First-principles data

Compound  Space group  Method  Remark  Alloy formation energy referenced to the R-3m phases of germanium and arsenic [meV/atom]
Ge5As  C2/m  hybrid DFT (HSE06)  doubtful: the cell and its end members may not have kept one structure  -22.05